DFT results

RuIr7 (space group Fm-3m), neutral Ir vacancy (next to 12 Ir), 32-atom cell | OFR2 | average DOS within approximately ±0.4 eV of the Fermi level 0.987 states/eV per atom
rhombohedral Mg3Rh3Bi (space group R-3m), Ge substituting for Bi, 1-in-4 replacement | DFT-PBEsol | average DOS within approximately ±0.4 eV of the Fermi level 0.373 states/eV per atom
orthorhombic Mg3Ta2TiOs6 (space group Cmmm) | MS0 | average DOS within approximately ±0.4 eV of the Fermi level 0.725 states/eV per atom | enthalpy of mixing ΔH_mix from the P4/mmm end members MgTaOs2 and MgTiOs2 -7.486 meV per atom
cubic Hf6Zr2N (space group Fm-3m), neutral Zr-site vacancy, 36-atom simulation cell | DFT-r2SCAN | average DOS within approximately ±0.4 eV of the Fermi level 0.979 states/eV per atom
orthorhombic FeCo5Ni12 (space group Cmmm) | HSE12s | average DOS within approximately ±0.4 eV of the Fermi level 0.301 states/eV per atom | spin polarization near EF -23.00 % | maximum spin magnetic moment on a single atom 3.487 μB
tetragonal SrAg6Sn2 (space group P4/mmm), Cu substituting for Ag (14-fold site), 1-in-24 replacement | r²SCAN+SOC | average DOS within approximately ±0.4 eV of the Fermi level 0.279 states/eV per atom
tetragonal RuRh2NiAl4 (space group P4mm), neutral Rh-site vacancy (8-fold site), 32-atom simulation cell | r²SCAN+SOC | average DOS within approximately ±0.4 eV of the Fermi level 0.334 states/eV per atom
rhombohedral Fe6IrGa (space group R-3m), Hg substituting for Ga, 1-in-4 replacement | MS1 | average DOS within approximately ±0.4 eV of the Fermi level 0.640 states/eV per atom | spin polarization near EF -16.36 % | total spin moment per cell 62.94 μB | maximum spin magnetic moment on a single atom 2.632 μB